First-principles data

compound; symmetry; method; result
BaSi2S5; I-42d; DFT-r2SCAN; "mass per unit volume 2.90 g/cm^3; ΔE vs. competing phases -28 meV atom⁻¹; cohesive energy (E_coh) 4.55 eV per atom"
TiVO₄; Pca2₁, No. 29; DFT-r2SCAN; magnetic moment per atom 0.17 μB/atom